crystal	case	theory	remark	Fermi level, counted upwards from the conduction band minimum, at which the ion takes two electrons and parts into a neutral O vacancy and a distant ion (charge +1) [eV]
fluorine substituting for oxygen in amorphous InGaZnO4 generated with a cooling rate of 3 K/ps	where the host O had one 1.97 Å bond to Zn and three bonds to In of 2.10, 2.27 and 2.45 Å	r2SCAN	a learned potential made the glass; not checked against measurements; one site in one model	0.98
fluorine substituting for oxygen in amorphous indium gallium zinc oxide (In:Ga:Zn = 1:1:2)	O site, first coordination shell in the undefected structure: 2 Ga (1.86, 1.88 Å) + 1 Zn (1.99 Å)	HSE06 (relaxed in HSE06)	a learned potential made the glass; not checked against measurements; one site in one model	0.57
F on O's site in amorphous Ga2O3	at an O site originally bonded to Ga at 1.82 Å, Ga at 1.91 Å, Ga at 1.95 Å	HISS	a learned potential made the glass; not checked against measurements; one site in one model	-0.20
substitutional chlorine impurity (Cl_O) in an amorphous oxide of Ga and Zn in the atomic ratio 2:1	O site originally coordinated by three Ga atoms at 1.86, 1.92 and 2.02 Å	HSE06	a learned potential made the glass; not checked against measurements; one site in one model	0.66
fluorine substituting for oxygen in amorphous indium gallium zinc oxide (In:Ga:Zn = 4:2:3)	oxygen site, original nearest neighbors: Ga 1.83 Å, Zn 2.03 Å, In 2.18 Å	HSE06 (relaxed in HSE06)	a learned potential made the glass; not checked against measurements; one site in one model	0.74
F on O's site in amorphous In-Zn oxide (In:Zn = 2:1)	at an O site originally bonded to In at 2.05 Å, In at 2.10 Å, In at 2.20 Å, In at 2.34 Å	r2SCAN	a learned potential made the glass; not checked against measurements; one site in one model	0.97
fluorine substituting for oxygen in amorphous indium gallium zinc oxide (In:Ga:Zn = 1:3:6)	first coordination shell of the O site before defect formation: Ga 1.85 Å, Zn 1.96 Å, Zn 2.05 Å, In 2.63 Å	r2SCAN	a learned potential made the glass; not checked against measurements; one site in one model	0.58
substitutional fluorine impurity (F_O) in an amorphous oxide of In and Ga in the atomic ratio 1:1	O site, first coordination shell in the undefected structure: 2 Ga (1.84, 1.86 Å) + 1 In (2.08 Å)	HSE06 (relaxed in HSE06)	a learned potential made the glass; not checked against measurements; one site in one model	0.64
chlorine substituting for oxygen in amorphous indium gallium zinc oxide (In:Ga:Zn = 1:2:1)	O site, first coordination shell in the undefected structure: 2 Ga (1.84, 1.87 Å) + 1 Zn (2.33 Å)	HSE06	a learned potential made the glass; not checked against measurements; one site in one model	0.76
F on O's site in amorphous In-Ga-Zn oxide (In:Ga:Zn = 1:3:2)	at an O site originally bonded to Ga at 1.86 Å, Ga at 1.89 Å, In at 2.19 Å	DD-PBE0	a learned potential made the glass; not checked against measurements; one site in one model	-0.09
chlorine substituting for oxygen in amorphous indium gallium zinc oxide (In:Ga:Zn = 5:1:6)	on a fourfold-coordinated O site with Zn neighbors at 1.91, 1.93, 1.94 and 1.98 Å in the defect-free host	DD-PBE0	a learned potential made the glass; not checked against measurements; one site in one model	0.18
substitutional fluorine impurity (F_O) in an amorphous oxide of Ga and Zn in the atomic ratio 1:1	O site, first coordination shell in the undefected structure: 2 Ga (1.86, 1.87 Å) + 1 Zn (1.93 Å)	DD-PBE0	a learned potential made the glass; not checked against measurements; one site in one model	-0.75
fluorine substituting for oxygen in amorphous indium gallium zinc oxide (In:Ga:Zn = 3:2:1)	at an O position whose bonds measured 1.98 and 2.11 Å to Ga and 2.12 and 2.19 Å to In before the defect was created	HSE06	a learned potential made the glass; not checked against measurements; one site in one model	0.58
fluorine substituting for oxygen in amorphous indium gallium zinc oxide (In:Ga:Zn = 3:1:1)	on a fourfold-coordinated O site with In neighbors at 2.12, 2.24, 2.34 and 2.37 Å in the defect-free host	HSE06 (relaxed in HSE06)	a learned potential made the glass; not checked against measurements; one site in one model; includes a lasting rearrangement of the glass	0.86
F on O's site in amorphous In-Ga oxide (In:Ga = 3:1)	at an O site originally bonded to In at 2.15 Å, In at 2.16 Å, In at 2.17 Å, In at 2.21 Å	HISS	a learned potential made the glass; not checked against measurements; one site in one model	0.66
substitutional chlorine impurity (Cl_O) in an amorphous oxide of In and Ga in the atomic ratio 1:2	on a fourfold-coordinated O site with Ga neighbors at 1.88, 1.94, 2.03 and 2.07 Å in the defect-free host	DD-PBE0	a learned potential made the glass; not checked against measurements; one site in one model; includes a lasting rearrangement of the glass	-0.34
substitutional fluorine impurity (F_O) in an amorphous oxide of Ga and Zn in the atomic ratio 1:2	where the host O had one 1.85 Å bond to Ga and three bonds to Zn of 1.97, 2.02 and 2.12 Å	HSE06	a learned potential made the glass; not checked against measurements; one site in one model	0.23
fluorine substituting for oxygen in amorphous indium gallium zinc oxide (In:Ga:Zn = 2:1:3)	first coordination shell of the O site before defect formation: Ga 1.86 Å, Zn 1.99 Å, Zn 2.07 Å, In 2.24 Å	DD-PBE0	a learned potential made the glass; not checked against measurements; one site in one model	-0.26
substitutional fluorine impurity (F_O) in an amorphous oxide of In and Zn in the atomic ratio 1:2	at an O site originally bonded to Zn at 1.95 Å, In at 2.15 Å, In at 2.23 Å, Zn at 2.46 Å, In at 2.48 Å	HSE06 (relaxed in HSE06)	a learned potential made the glass; not checked against measurements; one site in one model	1.20
substitutional fluorine impurity (F_O) in an amorphous oxide of Ga and Zn in the atomic ratio 1:5	where the host O had one 1.87 Å bond to Ga and three bonds to Zn of 2.02, 2.03 and 2.12 Å	r2SCAN	a learned potential made the glass; not checked against measurements; one site in one model; includes a lasting rearrangement of the glass	0.84
substitutional fluorine impurity (F_O) in an amorphous oxide of Ga and Zn in the atomic ratio 5:1	O site, first coordination shell in the undefected structure: 2 Ga (1.84, 1.86 Å) + 1 Zn (2.03 Å)	HSE06 (relaxed in HSE06)	a learned potential made the glass; not checked against measurements; one site in one model; it settled at another place or with other bonds	-0.14
fluorine substituting for oxygen in amorphous indium gallium zinc oxide (In:Ga:Zn = 5:1:3)	at an O position whose bonds measured 1.91 and 1.98 Å to Zn and 2.16 and 2.23 Å to In before the defect was created	r2SCAN	a learned potential made the glass; not checked against measurements; one site in one model	0.75
substitutional chlorine impurity (Cl_O) in an amorphous oxide of In and Zn in the atomic ratio 1:5	on a fourfold-coordinated O site with Zn neighbors at 1.96, 1.99, 2.01 and 2.09 Å in the defect-free host	r2SCAN	a learned potential made the glass; not checked against measurements; one site in one model	1.13
F on O's site in amorphous In-Ga-Zn oxide (In:Ga:Zn = 2:1:1)	mean over sites	r2SCAN	a learned potential made the glass; not checked against measurements	0.84
F on O's site in amorphous In-Ga oxide (In:Ga = 2:1)	at an O site originally bonded to Ga at 1.83 Å, In at 2.03 Å, In at 2.11 Å	r2SCAN	a learned potential made the glass; not checked against measurements; one site in one model	0.99